Relaxed structures from a DFT study of the reaction CH3CH(CH3)OH* → CH3CH(CH2)OH* + H* on Ir(111) precovered with 7.8 Cl per nm²

They can include metastable forms and reference structures, such as a clean host or a free molecule. Learned potentials proposed many of the starting structures, and made any amorphous part.

A slab (Cl8Ir96), relaxed in rev-vdW-DF2 with the first 64 atoms held:
104
Lattice="10.9144 0 0 -5.4572 9.4522 0 0 0 30" pbc="T T F"
Ir 1.364 0.788 6
Ir 4.093 0.788 6
Ir 6.822 0.788 6
Ir 9.55 0.788 6
Ir 0 3.151 6
Ir 2.729 3.151 6
Ir 5.457 3.151 6
Ir 8.186 3.151 6
Ir -1.364 5.514 6
Ir 1.364 5.514 6
Ir 4.093 5.514 6
Ir 6.822 5.514 6
Ir -2.729 7.877 6
Ir 0 7.877 6
Ir 2.729 7.877 6
Ir 5.457 7.877 6
Ir 0 0 8.228
Ir 2.729 0 8.228
Ir 5.457 0 8.228
Ir 8.186 0 8.228
Ir -1.364 2.363 8.228
Ir 1.364 2.363 8.228
Ir 4.093 2.363 8.228
Ir 6.822 2.363 8.228
Ir -2.729 4.726 8.228
Ir 0 4.726 8.228
Ir 2.729 4.726 8.228
Ir 5.457 4.726 8.228
Ir -4.093 7.089 8.228
Ir -1.364 7.089 8.228
Ir 1.364 7.089 8.228
Ir 4.093 7.089 8.228
Ir 0 1.575 10.456
Ir 2.729 1.575 10.456
Ir 5.457 1.575 10.456
Ir 8.186 1.575 10.456
Ir -1.364 3.938 10.456
Ir 1.364 3.938 10.456
Ir 4.093 3.938 10.456
Ir 6.822 3.938 10.456
Ir -2.729 6.301 10.456
Ir 0 6.301 10.456
Ir 2.729 6.301 10.456
Ir 5.457 6.301 10.456
Ir -4.093 8.665 10.456
Ir -1.364 8.665 10.456
Ir 1.364 8.665 10.456
Ir 4.093 8.665 10.456
Ir 1.364 0.788 12.684
Ir 4.093 0.788 12.684
Ir 6.822 0.788 12.684
Ir 9.55 0.788 12.684
Ir 0 3.151 12.684
Ir 2.729 3.151 12.684
Ir 5.457 3.151 12.684
Ir 8.186 3.151 12.684
Ir -1.364 5.514 12.684
Ir 1.364 5.514 12.684
Ir 4.093 5.514 12.684
Ir 6.822 5.514 12.684
Ir -2.729 7.877 12.684
Ir 0 7.877 12.684
Ir 2.729 7.877 12.684
Ir 5.457 7.877 12.684
Ir 0.001 -0.001 14.866
Ir 2.736 0 14.87
Ir -1.356 2.364 14.925
Ir 4.093 2.365 14.929
Ir 6.827 2.36 14.852
Ir -2.719 4.726 14.926
Ir -0.004 4.717 14.904
Ir 2.74 4.719 14.899
Ir 5.456 4.726 14.929
Ir -4.089 7.083 14.87
Ir 1.37 7.096 14.904
Ir 0.005 9.444 14.926
Ir 2.732 9.445 14.925
Ir 1.369 2.365 14.97
Ir -1.354 7.083 14.961
Ir 4.094 7.084 14.969
Ir 5.483 1.581 17.046
Ir 8.177 1.581 17.042
Ir 6.83 3.913 17.046
Ir -4.084 8.659 17.006
Ir 0.022 1.551 17.106
Ir 2.725 1.552 17.111
Ir 1.373 3.902 17.085
Ir 4.1 3.934 17.145
Ir -2.729 6.317 17.105
Ir -0.02 6.313 17.078
Ir 2.764 6.312 17.085
Ir 5.475 6.316 17.111
Ir -1.377 8.657 17.105
Ir 4.124 8.658 17.106
Ir -1.353 3.933 17.159
Ir 1.375 8.656 17.159
Cl 1.369 5.511 18.947
Cl 6.833 2.356 18.983
Cl 3.346 0.341 19.143
Cl 10.316 0.345 19.14
Cl 6.836 6.384 19.143
Cl -1.351 3.937 19.478
Cl 4.099 3.936 19.466
Cl 1.373 8.653 19.478
